| formula | system | theory | remark | ground-state partial charge on In from Bader analysis [e] | Bader atomic charge q(In) in the core-hole final state, hole charge counted [e] |
|---|---|---|---|---|---|
| clean InP(110) surface | surface In atom (bonded to 3 P, and to O of the adsorbate; 2.5 Å below the adsorbate-free surface's top heavy atom) beside intact adsorbed O2, areal coverage of 0.68 per square nanometer | r2SCAN on r2SCAN+rVV10 geometries | a bond of the surface opens | 1.10 | 1.29 |